Task: estimate the rev-vdW-DF2 result for interstitial S in the subsurface of Ni/Si-terminated NiSi(010) (axes b < a < c, 1.7 S atoms/nm², most stable site up to 2.15 Å deep) (remark: metastable, as a structure with a displaced host atom lies over 1 eV lower).
Answer: lowest of the three S normal-mode frequencies in a rigid host 267 cm^-1, median of the three sulfur vibration frequencies in the rigid-lattice approximation 283 cm^-1 and highest of the three vibrational frequencies of S (host atoms fixed) 419 cm^-1

Q: What does PBE0-D3(BJ)/SMD//B3LYP-D4 give for H₃O⁺-assisted hydrolysis of Si(OH)₂F–OSi(OH)₃ (a cluster mimicking SiO₂) at the Si–O bond in water (6 further explicit waters, etchant at 1 mol/L, associative path) (remark: this method missed its lab check; probably too high, as the hydronium must stay beside the bond)?
A: The G_rel of the reactant complex (RC) at 25 °C, with the infinitely separated reactants set to zero is 1.1 kJ mol⁻¹, the first transition-state free energy with respect to infinitely separated reactants (silicon–oxygen bond formation and hydrogen transfer, 25 °C) is 50.5 kJ mol⁻¹, the ΔG of the first intermediate (adduct) vs. separated reactants at 25 °C is 45.4 kJ mol⁻¹, the TS2 free energy referenced to the free reactants (H-transfer step, T = 25 °C) is 55.6 kJ mol⁻¹, the Gibbs free energy change from the separated reactants to the second intermediate, an adduct, at 25 °C is 56.5 kJ mol⁻¹ and the TS3 free energy vs. free reactants (Si-O bond rupture, 25 °C) is 58.8 kJ mol⁻¹.

Task: estimate the rev-vdW-DF2 with spin-orbit coupling result for a bilayer of GaSe-type GaInS2 (S-In-Ga-S from the bottom) on SnSe2 in AbC AccA stacking (sites lettered from the bottom, anions in capitals, strained to a common lattice) (remark: not checked against measurements).
Answer: VBM at Γ relative to the vacuum level above -5.673 eV, layer-resolved VBM weight (layer 1, numbered bottom to top) 100 %, layer-resolved VBM weight (layer 2, numbered bottom to top) 0.00 %, conduction band edge at M with respect to the vacuum level above the slab -5.107 eV, layer-resolved CBM weight (layer 1, numbered bottom to top) 96 % and layer-resolved CBM weight (layer 2, numbered bottom to top) 4 %

Q: What does rev-vdW-DF2 give for HCl on Cl-precovered (5.7 nm⁻²) Ni-terminated δ-Ni₂Si(100), b<a<c (1.05 nm² cell) (remark: an adsorbed state may be short-lived)?
A: The net Bader charge of the adsorbate is 0.03 e, the change in surface work function after adsorption is -0.26 eV and the highest adsorbate normal-mode frequency (harmonic approximation) is 1975 cm^-1.